tetragonal Sc1 Se1 Y1 (space group P4/nmm, #129), +1.6% biaxial (001) strain at constant perpendicular cell length / MACE-MPA-0 (machine-learned potential) / total energy per atom referenced to zero strain: 6.411 meV/atom / avg. in-plane stress (+ = tension): 2.808 GPa